Relaxed structures from a DFT study of W at the Σ11 (332)[1-10] symmetric tilt grain boundary in fcc Cu

They can include metastable forms and reference structures, such as a clean host or a free molecule. Learned potentials proposed many of the starting structures, and made any amorphous part.

A periodic cell (Cu247W), relaxed in r2SCAN with the first 40 atoms held:
248
Lattice="10.1135 0 0 5.0567 11.8591 0 0 0 24.1077" pbc="T T T"
Cu 1.264 0.145 0.593
Cu 3.793 0.145 0.593
Cu 6.321 0.145 0.593
Cu 8.849 0.145 0.593
Cu 2.528 2.314 0.646
Cu 5.057 2.314 0.646
Cu 7.585 2.314 0.646
Cu 10.113 2.314 0.646
Cu 3.793 4.415 1.07
Cu 6.321 4.415 1.07
Cu 8.849 4.415 1.07
Cu 11.377 4.415 1.07
Cu 5.057 6.715 1.414
Cu 7.585 6.715 1.414
Cu 10.113 6.715 1.414
Cu 12.641 6.715 1.414
Cu 6.321 8.959 1.498
Cu 8.849 8.959 1.498
Cu 11.377 8.959 1.498
Cu 13.906 8.959 1.498
Cu 3.793 3.03 22.609
Cu 6.321 3.03 22.609
Cu 8.849 3.03 22.609
Cu 11.377 3.03 22.609
Cu 2.528 0.786 22.694
Cu 5.057 0.786 22.694
Cu 7.585 0.786 22.694
Cu 10.113 0.786 22.694
Cu 6.321 10.344 23.037
Cu 8.849 10.344 23.037
Cu 11.377 10.344 23.037
Cu 13.906 10.344 23.037
Cu 3.793 6.074 23.515
Cu 6.321 6.074 23.515
Cu 8.849 6.074 23.515
Cu 11.377 6.074 23.515
Cu 5.057 8.244 23.462
Cu 7.585 8.244 23.462
Cu 10.113 8.244 23.462
Cu 12.641 8.244 23.462
Cu 5.056 10.943 2.362
Cu 7.586 10.944 2.361
Cu 10.114 10.944 2.361
Cu 12.642 10.943 2.361
Cu 1.264 1.301 2.694
Cu 3.793 1.3 2.699
Cu 6.321 1.301 2.698
Cu 8.849 1.3 2.7
Cu 2.529 3.441 2.983
Cu 5.057 3.444 2.982
Cu 7.584 3.444 2.983
Cu 10.112 3.441 2.982
Cu 3.792 5.645 3.296
Cu 6.321 5.644 3.295
Cu 8.849 5.645 3.295
Cu 11.378 5.643 3.288
Cu 5.058 7.875 3.578
Cu 7.584 7.875 3.577
Cu 10.113 7.876 3.576
Cu 12.642 7.876 3.577
Cu 6.32 9.929 4.181
Cu 8.849 9.927 4.18
Cu 11.377 9.928 4.179
Cu 13.905 9.927 4.181
Cu 2.526 0.217 4.611
Cu 5.055 0.217 4.614
Cu 7.584 0.217 4.616
Cu 10.113 0.217 4.612
Cu 1.263 2.393 4.915
Cu 3.794 2.396 4.919
Cu 6.32 2.398 4.919
Cu 8.846 2.397 4.919
Cu 2.526 4.577 5.2
Cu 5.057 4.583 5.208
Cu 7.584 4.582 5.208
Cu 10.114 4.577 5.199
Cu 3.791 6.776 5.517
Cu 6.321 6.774 5.518
Cu 8.851 6.775 5.516
Cu 11.378 6.774 5.512
Cu 5.056 8.889 6.02
Cu 7.587 8.889 6.019
Cu 10.117 8.887 6.023
Cu 12.639 8.887 6.023
Cu 6.321 10.993 6.535
Cu 8.85 10.991 6.535
Cu 11.376 10.991 6.538
Cu 13.904 10.992 6.535
Cu 2.53 1.323 6.838
Cu 5.059 1.319 6.846
Cu 7.583 1.32 6.847
Cu 10.112 1.323 6.839
Cu 3.795 3.505 7.127
Cu 6.321 3.51 7.132
Cu 8.848 3.505 7.127
Cu 11.378 3.502 7.125
Cu 2.53 5.675 7.418
Cu 5.056 5.69 7.437
Cu 7.586 5.689 7.437
Cu 10.113 5.675 7.417
Cu 3.8 7.845 7.849
Cu 8.841 7.845 7.849
Cu 11.379 7.838 7.868
Cu 6.321 7.853 7.857
Cu 5.057 9.9 8.48
Cu 7.582 9.901 8.48
Cu 10.117 9.887 8.497
Cu 12.641 9.888 8.497
Cu 1.264 0.274 8.755
Cu 3.79 0.269 8.759
Cu 6.32 0.261 8.769
Cu 8.851 0.27 8.759
Cu 2.529 2.469 9.061
Cu 5.064 2.458 9.065
Cu 7.578 2.458 9.066
Cu 10.113 2.47 9.062
Cu 3.807 4.59 9.35
Cu 8.833 4.589 9.349
Cu 6.319 4.612 9.358
Cu 11.377 4.601 9.353
Cu 10.072 6.776 9.641
Cu 12.68 6.776 9.642
Cu 5.066 6.834 9.678
Cu 7.571 6.834 9.677
W 11.376 8.717 10.628
Cu 3.818 8.813 10.575
Cu 6.32 8.821 10.568
Cu 8.822 8.814 10.562
Cu 5.062 11.076 10.646
Cu 7.579 11.075 10.646
Cu 10.104 11.061 10.655
Cu 12.65 11.062 10.655
Cu 1.266 1.522 10.98
Cu 3.791 1.522 10.979
Cu 6.322 1.519 10.993
Cu 8.854 1.524 10.98
Cu 2.52 3.632 11.404
Cu 5.054 3.616 11.408
Cu 7.586 3.617 11.408
Cu 10.122 3.633 11.405
Cu 11.375 5.853 11.443
Cu 3.802 5.784 11.454
Cu 6.318 5.784 11.461
Cu 8.835 5.783 11.453
Cu 5.065 9.566 12.712
Cu 7.581 9.564 12.711
Cu 10.097 9.576 12.746
Cu 12.661 9.578 12.746
Cu 6.322 11.739 12.653
Cu 8.841 11.741 12.653
Cu 11.378 11.726 12.657
Cu 13.916 11.742 12.654
Cu 3.789 7.457 13.109
Cu 6.321 7.454 13.115
Cu 8.854 7.456 13.11
Cu 11.38 7.485 13.131
Cu 1.265 2.917 13.54
Cu 3.791 2.919 13.549
Cu 6.322 2.909 13.548
Cu 8.853 2.918 13.547
Cu 2.519 5.165 13.454
Cu 5.052 5.156 13.465
Cu 7.587 5.155 13.465
Cu 10.12 5.166 13.453
Cu 2.526 0.938 14.424
Cu 5.055 0.933 14.421
Cu 7.587 0.933 14.422
Cu 10.117 0.938 14.426
Cu 6.32 10.573 14.756
Cu 8.841 10.581 14.769
Cu 11.378 10.58 14.777
Cu 13.913 10.583 14.77
Cu 5.056 8.424 15.034
Cu 7.586 8.424 15.033
Cu 10.109 8.428 15.056
Cu 12.646 8.428 15.056
Cu 3.788 6.225 15.341
Cu 6.32 6.223 15.346
Cu 8.851 6.224 15.341
Cu 11.377 6.225 15.351
Cu 2.529 3.993 15.623
Cu 5.06 3.989 15.628
Cu 7.584 3.988 15.627
Cu 10.115 3.992 15.622
Cu 1.266 1.943 16.245
Cu 3.794 1.943 16.244
Cu 6.321 1.936 16.246
Cu 8.85 1.942 16.245
Cu 10.112 11.649 16.679
Cu 12.646 11.649 16.681
Cu 5.063 11.652 16.68
Cu 7.581 11.652 16.679
Cu 6.322 9.464 16.972
Cu 8.847 9.465 16.979
Cu 11.379 9.464 16.985
Cu 13.91 9.465 16.98
Cu 5.057 7.279 17.261
Cu 7.584 7.279 17.26
Cu 10.113 7.276 17.266
Cu 12.642 7.277 17.267
Cu 3.794 5.086 17.566
Cu 6.322 5.087 17.57
Cu 8.85 5.085 17.566
Cu 11.379 5.083 17.574
Cu 2.528 2.977 18.083
Cu 5.058 2.977 18.084
Cu 7.584 2.977 18.083
Cu 10.114 2.977 18.082
Cu 1.263 0.87 18.601
Cu 3.791 0.867 18.594
Cu 6.32 0.865 18.597
Cu 8.849 0.867 18.595
Cu 5.058 10.53 18.9
Cu 7.585 10.529 18.899
Cu 10.112 10.529 18.901
Cu 12.643 10.529 18.902
Cu 3.791 8.343 19.188
Cu 6.32 8.345 19.187
Cu 8.849 8.343 19.187
Cu 11.377 8.343 19.192
Cu 5.056 6.164 19.492
Cu 7.584 6.164 19.491
Cu 10.113 6.161 19.492
Cu 12.641 6.162 19.493
Cu 3.792 4.014 19.92
Cu 6.32 4.014 19.922
Cu 8.849 4.013 19.92
Cu 11.377 4.011 19.926
Cu 2.529 1.961 20.536
Cu 5.057 1.961 20.534
Cu 7.584 1.961 20.534
Cu 10.111 1.961 20.536
Cu 6.322 11.584 20.813
Cu 8.849 11.585 20.813
Cu 11.378 11.583 20.813
Cu 13.907 11.586 20.813
Cu 5.056 9.382 21.122
Cu 7.586 9.382 21.122
Cu 10.113 9.382 21.123
Cu 12.643 9.382 21.123
Cu 3.793 7.238 21.41
Cu 6.322 7.238 21.41
Cu 8.85 7.238 21.41
Cu 11.378 7.237 21.411
Cu 2.529 5.018 21.746
Cu 5.056 5.018 21.745
Cu 7.586 5.018 21.744
Cu 10.113 5.018 21.746

A periodic cell (Cu247W), relaxed in r2SCAN with the first 40 atoms held:
248
Lattice="10.1135 0 0 5.0567 11.8591 0 0 0 24.1077" pbc="T T T"
Cu 1.264 0.145 0.593
Cu 3.793 0.145 0.593
Cu 6.321 0.145 0.593
Cu 8.849 0.145 0.593
Cu 2.528 2.314 0.646
Cu 5.057 2.314 0.646
Cu 7.585 2.314 0.646
Cu 10.113 2.314 0.646
Cu 3.793 4.415 1.07
Cu 6.321 4.415 1.07
Cu 8.849 4.415 1.07
Cu 11.377 4.415 1.07
Cu 5.057 6.715 1.414
Cu 7.585 6.715 1.414
Cu 10.113 6.715 1.414
Cu 12.641 6.715 1.414
Cu 6.321 8.959 1.498
Cu 8.849 8.959 1.498
Cu 11.377 8.959 1.498
Cu 13.906 8.959 1.498
Cu 3.793 3.03 22.609
Cu 6.321 3.03 22.609
Cu 8.849 3.03 22.609
Cu 11.377 3.03 22.609
Cu 2.528 0.786 22.694
Cu 5.057 0.786 22.694
Cu 7.585 0.786 22.694
Cu 10.113 0.786 22.694
Cu 6.321 10.344 23.037
Cu 8.849 10.344 23.037
Cu 11.377 10.344 23.037
Cu 13.906 10.344 23.037
Cu 3.793 6.074 23.515
Cu 6.321 6.074 23.515
Cu 8.849 6.074 23.515
Cu 11.377 6.074 23.515
Cu 5.057 8.244 23.462
Cu 7.585 8.244 23.462
Cu 10.113 8.244 23.462
Cu 12.641 8.244 23.462
Cu 5.057 10.946 2.361
Cu 7.586 10.945 2.361
Cu 10.114 10.945 2.36
Cu 12.641 10.944 2.362
Cu 1.263 1.302 2.696
Cu 3.792 1.299 2.7
Cu 6.32 1.299 2.701
Cu 8.85 1.302 2.696
Cu 2.53 3.441 2.983
Cu 5.056 3.442 2.984
Cu 7.583 3.441 2.982
Cu 10.113 3.439 2.983
Cu 3.794 5.644 3.293
Cu 6.32 5.644 3.293
Cu 8.85 5.639 3.287
Cu 11.377 5.639 3.288
Cu 5.057 7.879 3.576
Cu 7.586 7.878 3.576
Cu 10.115 7.876 3.572
Cu 12.641 7.879 3.575
Cu 6.322 9.933 4.178
Cu 8.851 9.93 4.178
Cu 11.376 9.931 4.179
Cu 13.905 9.933 4.179
Cu 2.524 0.22 4.614
Cu 5.055 0.217 4.62
Cu 7.588 0.221 4.615
Cu 10.113 0.218 4.618
Cu 1.264 2.395 4.92
Cu 3.792 2.393 4.924
Cu 6.319 2.393 4.925
Cu 8.847 2.395 4.92
Cu 2.529 4.575 5.202
Cu 5.056 4.577 5.208
Cu 7.583 4.575 5.202
Cu 10.112 4.572 5.201
Cu 3.794 6.773 5.51
Cu 6.321 6.772 5.51
Cu 8.848 6.764 5.495
Cu 11.381 6.763 5.496
Cu 5.058 8.895 6.014
Cu 7.579 8.89 6.009
Cu 10.115 8.886 6.016
Cu 12.65 8.89 6.008
Cu 6.315 10.999 6.543
Cu 8.842 10.997 6.543
Cu 11.388 10.998 6.543
Cu 13.911 10.999 6.542
Cu 10.114 1.333 6.847
Cu 2.527 1.331 6.851
Cu 5.057 1.32 6.856
Cu 7.587 1.332 6.852
Cu 3.8 3.501 7.136
Cu 6.315 3.501 7.136
Cu 8.849 3.512 7.133
Cu 11.38 3.512 7.132
Cu 2.546 5.667 7.423
Cu 5.058 5.687 7.433
Cu 7.57 5.666 7.422
Cu 10.115 5.679 7.421
Cu 3.804 7.837 7.839
Cu 6.309 7.838 7.839
Cu 8.816 7.793 7.809
Cu 11.412 7.793 7.809
W 10.116 9.848 8.548
Cu 5.058 9.886 8.495
Cu 7.557 9.877 8.491
Cu 12.674 9.876 8.496
Cu 1.259 0.274 8.767
Cu 3.784 0.284 8.784
Cu 6.326 0.286 8.786
Cu 8.853 0.275 8.768
Cu 2.524 2.491 9.073
Cu 5.058 2.489 9.08
Cu 7.591 2.492 9.074
Cu 10.114 2.485 9.068
Cu 3.79 4.632 9.356
Cu 6.323 4.632 9.356
Cu 8.857 4.645 9.352
Cu 11.371 4.645 9.351
Cu 5.054 6.853 9.674
Cu 7.579 6.857 9.669
Cu 10.112 6.902 9.661
Cu 12.644 6.858 9.67
Cu 3.794 8.816 10.608
Cu 6.313 8.817 10.608
Cu 8.836 8.816 10.651
Cu 11.381 8.814 10.655
Cu 5.051 11.074 10.652
Cu 7.58 11.073 10.661
Cu 10.108 11.116 10.724
Cu 12.637 11.073 10.661
Cu 1.268 1.534 10.986
Cu 3.794 1.544 11.004
Cu 6.327 1.545 11.007
Cu 8.853 1.535 10.987
Cu 2.525 3.645 11.401
Cu 7.589 3.646 11.4
Cu 10.114 3.647 11.394
Cu 5.057 3.651 11.405
Cu 8.853 5.826 11.447
Cu 11.37 5.824 11.448
Cu 3.786 5.821 11.452
Cu 6.323 5.822 11.451
Cu 5.052 9.578 12.722
Cu 7.573 9.58 12.743
Cu 12.645 9.578 12.744
Cu 6.311 11.747 12.656
Cu 13.903 11.747 12.657
Cu 8.826 11.759 12.682
Cu 11.388 11.757 12.682
Cu 10.109 9.588 12.756
Cu 3.784 7.472 13.12
Cu 6.318 7.472 13.119
Cu 8.84 7.468 13.133
Cu 11.375 7.468 13.132
Cu 1.26 2.92 13.533
Cu 3.79 2.919 13.537
Cu 6.32 2.918 13.538
Cu 8.85 2.92 13.533
Cu 2.523 5.164 13.457
Cu 5.053 5.17 13.456
Cu 7.584 5.165 13.456
Cu 10.11 5.168 13.458
Cu 2.513 0.949 14.439
Cu 5.053 0.944 14.435
Cu 7.592 0.948 14.439
Cu 10.109 0.945 14.433
Cu 6.312 10.583 14.767
Cu 8.842 10.58 14.776
Cu 11.376 10.579 14.777
Cu 13.905 10.582 14.767
Cu 5.053 8.428 15.042
Cu 7.58 8.429 15.051
Cu 10.11 8.426 15.052
Cu 12.639 8.427 15.053
Cu 3.787 6.225 15.344
Cu 6.319 6.225 15.344
Cu 8.845 6.221 15.351
Cu 11.374 6.221 15.351
Cu 2.525 3.988 15.62
Cu 5.055 3.989 15.619
Cu 7.584 3.988 15.62
Cu 10.111 3.989 15.621
Cu 1.259 1.946 16.259
Cu 3.789 1.943 16.253
Cu 6.32 1.944 16.252
Cu 8.85 1.946 16.259
Cu 7.582 11.65 16.683
Cu 5.055 11.652 16.684
Cu 10.112 11.651 16.682
Cu 12.641 11.65 16.682
Cu 6.319 9.465 16.98
Cu 8.848 9.464 16.985
Cu 11.377 9.464 16.985
Cu 13.906 9.465 16.98
Cu 5.054 7.278 17.265
Cu 7.583 7.278 17.265
Cu 10.111 7.276 17.267
Cu 12.639 7.278 17.267
Cu 3.791 5.084 17.565
Cu 6.32 5.084 17.564
Cu 8.849 5.083 17.571
Cu 11.377 5.083 17.571
Cu 2.528 2.978 18.088
Cu 5.054 2.978 18.087
Cu 7.581 2.978 18.088
Cu 10.112 2.979 18.094
Cu 1.262 0.867 18.6
Cu 3.79 0.866 18.599
Cu 6.318 0.867 18.599
Cu 8.845 0.867 18.601
Cu 5.055 10.529 18.902
Cu 7.583 10.527 18.904
Cu 10.112 10.53 18.903
Cu 12.641 10.528 18.903
Cu 3.789 8.343 19.189
Cu 6.319 8.343 19.189
Cu 8.847 8.342 19.192
Cu 11.374 8.342 19.192
Cu 5.054 6.161 19.491
Cu 7.582 6.162 19.49
Cu 10.111 6.161 19.494
Cu 12.64 6.162 19.491
Cu 3.791 4.014 19.924
Cu 6.318 4.014 19.924
Cu 8.846 4.013 19.926
Cu 11.377 4.013 19.927
Cu 2.528 1.961 20.536
Cu 5.054 1.961 20.537
Cu 7.582 1.962 20.536
Cu 10.112 1.96 20.537
Cu 6.321 11.584 20.815
Cu 8.849 11.584 20.815
Cu 11.378 11.584 20.814
Cu 13.906 11.584 20.814
Cu 5.057 9.381 21.122
Cu 7.585 9.381 21.125
Cu 10.113 9.382 21.123
Cu 12.642 9.381 21.125
Cu 3.793 7.237 21.41
Cu 6.321 7.237 21.41
Cu 8.849 7.237 21.412
Cu 11.378 7.237 21.412
Cu 2.529 5.02 21.746
Cu 5.056 5.018 21.747
Cu 7.584 5.019 21.745
Cu 10.113 5.017 21.747

A periodic cell (Cu247W), relaxed in r2SCAN with the first 40 atoms held:
248
Lattice="10.1135 0 0 5.0567 11.8591 0 0 0 24.1077" pbc="T T T"
Cu 1.264 0.145 0.593
Cu 3.793 0.145 0.593
Cu 6.321 0.145 0.593
Cu 8.849 0.145 0.593
Cu 2.528 2.314 0.646
Cu 5.057 2.314 0.646
Cu 7.585 2.314 0.646
Cu 10.113 2.314 0.646
Cu 3.793 4.415 1.07
Cu 6.321 4.415 1.07
Cu 8.849 4.415 1.07
Cu 11.377 4.415 1.07
Cu 5.057 6.715 1.414
Cu 7.585 6.715 1.414
Cu 10.113 6.715 1.414
Cu 12.641 6.715 1.414
Cu 6.321 8.959 1.498
Cu 8.849 8.959 1.498
Cu 11.377 8.959 1.498
Cu 13.906 8.959 1.498
Cu 3.793 3.03 22.609
Cu 6.321 3.03 22.609
Cu 8.849 3.03 22.609
Cu 11.377 3.03 22.609
Cu 2.528 0.786 22.694
Cu 5.057 0.786 22.694
Cu 7.585 0.786 22.694
Cu 10.113 0.786 22.694
Cu 6.321 10.344 23.037
Cu 8.849 10.344 23.037
Cu 11.377 10.344 23.037
Cu 13.906 10.344 23.037
Cu 3.793 6.074 23.515
Cu 6.321 6.074 23.515
Cu 8.849 6.074 23.515
Cu 11.377 6.074 23.515
Cu 5.057 8.244 23.462
Cu 7.585 8.244 23.462
Cu 10.113 8.244 23.462
Cu 12.641 8.244 23.462
Cu 5.057 10.943 2.355
Cu 7.585 10.945 2.36
Cu 10.114 10.948 2.363
Cu 12.642 10.945 2.361
Cu 1.266 1.302 2.699
Cu 3.794 1.301 2.699
Cu 6.32 1.301 2.699
Cu 8.848 1.302 2.699
Cu 2.529 3.443 2.984
Cu 5.057 3.444 2.983
Cu 7.584 3.443 2.983
Cu 10.113 3.443 2.982
Cu 3.792 5.644 3.293
Cu 6.321 5.645 3.292
Cu 8.849 5.645 3.291
Cu 11.377 5.645 3.291
Cu 5.057 7.883 3.566
Cu 7.586 7.879 3.573
Cu 10.114 7.879 3.573
Cu 12.642 7.88 3.575
Cu 6.32 9.932 4.178
Cu 8.85 9.933 4.178
Cu 11.376 9.933 4.179
Cu 13.906 9.932 4.178
Cu 2.529 0.219 4.619
Cu 5.056 0.221 4.622
Cu 7.583 0.219 4.618
Cu 10.113 0.218 4.604
Cu 1.263 2.4 4.921
Cu 3.795 2.399 4.922
Cu 6.318 2.399 4.921
Cu 8.848 2.4 4.92
Cu 2.528 4.58 5.204
Cu 5.057 4.583 5.207
Cu 7.585 4.581 5.204
Cu 10.114 4.582 5.201
Cu 3.797 6.779 5.503
Cu 6.319 6.779 5.502
Cu 8.849 6.777 5.506
Cu 11.379 6.777 5.508
Cu 5.058 8.889 6.012
Cu 7.587 8.893 6.013
Cu 10.114 8.891 6.014
Cu 12.641 8.892 6.013
Cu 6.32 10.993 6.533
Cu 8.851 10.995 6.541
Cu 11.376 10.995 6.542
Cu 13.907 10.993 6.532
Cu 2.529 1.33 6.848
Cu 7.586 1.329 6.848
Cu 10.115 1.323 6.832
Cu 5.058 1.331 6.853
Cu 3.794 3.513 7.134
Cu 6.326 3.513 7.133
Cu 8.853 3.514 7.131
Cu 11.38 3.515 7.131
Cu 2.536 5.697 7.418
Cu 5.06 5.693 7.428
Cu 7.583 5.696 7.418
Cu 10.115 5.696 7.42
Cu 3.794 7.846 7.839
Cu 6.321 7.846 7.838
Cu 8.849 7.846 7.845
Cu 11.38 7.847 7.846
Cu 5.056 9.881 8.483
Cu 7.584 9.888 8.479
Cu 10.113 9.883 8.488
Cu 12.642 9.887 8.479
Cu 8.85 0.254 8.75
Cu 1.265 0.255 8.751
Cu 3.792 0.265 8.764
Cu 6.322 0.265 8.764
Cu 2.535 2.473 9.069
Cu 5.06 2.477 9.071
Cu 7.585 2.472 9.069
Cu 10.118 2.463 9.052
Cu 3.798 4.625 9.349
Cu 8.84 4.636 9.347
Cu 11.392 4.637 9.346
Cu 6.316 4.624 9.35
Cu 5.056 6.85 9.665
Cu 10.112 6.845 9.661
Cu 7.573 6.85 9.66
Cu 12.653 6.852 9.661
Cu 3.789 8.806 10.586
Cu 6.32 8.806 10.584
Cu 8.847 8.8 10.584
Cu 11.375 8.8 10.585
Cu 5.056 11.045 10.644
Cu 7.592 11.047 10.641
Cu 12.634 11.046 10.64
Cu 10.113 11.054 10.645
Cu 1.29 1.473 10.974
Cu 3.809 1.503 10.984
Cu 6.313 1.503 10.986
Cu 8.833 1.47 10.972
Cu 2.559 3.613 11.418
Cu 5.059 3.617 11.409
Cu 7.558 3.611 11.414
W 10.115 3.628 11.426
Cu 3.801 5.801 11.45
Cu 6.312 5.799 11.449
Cu 8.824 5.849 11.457
Cu 11.401 5.852 11.456
Cu 8.847 11.701 12.645
Cu 11.377 11.7 12.645
Cu 5.055 9.538 12.719
Cu 7.583 9.54 12.712
Cu 10.111 9.542 12.714
Cu 12.64 9.539 12.713
Cu 6.319 11.696 12.65
Cu 13.903 11.694 12.65
Cu 3.785 7.441 13.132
Cu 6.32 7.441 13.131
Cu 8.845 7.457 13.156
Cu 11.373 7.459 13.156
Cu 5.053 5.15 13.462
Cu 2.528 5.153 13.471
Cu 7.579 5.153 13.471
Cu 10.111 5.195 13.491
Cu 1.266 2.91 13.599
Cu 3.798 2.907 13.571
Cu 6.317 2.91 13.574
Cu 8.846 2.916 13.602
Cu 2.53 0.906 14.419
Cu 5.056 0.909 14.41
Cu 7.581 0.906 14.419
Cu 10.111 0.908 14.414
Cu 6.318 10.556 14.761
Cu 8.847 10.555 14.758
Cu 11.376 10.555 14.759
Cu 13.903 10.555 14.762
Cu 5.054 8.413 15.046
Cu 7.578 8.415 15.055
Cu 10.11 8.417 15.062
Cu 12.644 8.413 15.056
Cu 3.79 6.215 15.356
Cu 6.317 6.215 15.355
Cu 8.841 6.224 15.376
Cu 11.38 6.224 15.378
Cu 5.056 3.993 15.636
Cu 2.534 3.994 15.651
Cu 7.579 3.996 15.651
Cu 10.114 4 15.65
Cu 1.266 1.932 16.238
Cu 3.792 1.934 16.229
Cu 6.321 1.935 16.229
Cu 8.846 1.932 16.239
Cu 5.056 11.641 16.669
Cu 7.585 11.639 16.674
Cu 10.114 11.641 16.669
Cu 12.642 11.64 16.674
Cu 6.32 9.457 16.981
Cu 8.848 9.461 16.983
Cu 11.38 9.461 16.984
Cu 13.907 9.457 16.981
Cu 5.056 7.275 17.271
Cu 7.58 7.277 17.28
Cu 10.112 7.278 17.282
Cu 12.644 7.276 17.282
Cu 3.797 5.085 17.585
Cu 6.318 5.086 17.584
Cu 8.849 5.082 17.587
Cu 11.38 5.082 17.589
Cu 2.529 2.969 18.083
Cu 5.056 2.969 18.076
Cu 7.584 2.97 18.083
Cu 10.114 2.968 18.08
Cu 1.262 0.86 18.591
Cu 3.79 0.861 18.586
Cu 6.321 0.861 18.586
Cu 8.848 0.86 18.592
Cu 5.056 10.526 18.897
Cu 7.584 10.527 18.901
Cu 10.113 10.528 18.902
Cu 12.643 10.527 18.901
Cu 3.792 8.344 19.196
Cu 6.317 8.344 19.196
Cu 8.846 8.344 19.195
Cu 11.377 8.344 19.196
Cu 5.056 6.165 19.503
Cu 7.584 6.16 19.502
Cu 10.112 6.162 19.503
Cu 12.642 6.161 19.503
Cu 3.793 4.007 19.924
Cu 6.319 4.007 19.923
Cu 8.849 4.006 19.925
Cu 11.377 4.006 19.926
Cu 2.528 1.954 20.531
Cu 5.056 1.955 20.53
Cu 7.584 1.955 20.53
Cu 10.113 1.956 20.532
Cu 6.321 11.582 20.812
Cu 8.849 11.585 20.812
Cu 11.379 11.584 20.811
Cu 13.907 11.582 20.812
Cu 5.056 9.384 21.125
Cu 7.584 9.383 21.124
Cu 10.113 9.383 21.126
Cu 12.642 9.383 21.124
Cu 3.791 7.24 21.416
Cu 6.322 7.239 21.416
Cu 8.85 7.239 21.415
Cu 11.378 7.239 21.415
Cu 2.529 5.015 21.748
Cu 5.057 5.017 21.746
Cu 7.585 5.015 21.748
Cu 10.113 5.018 21.747
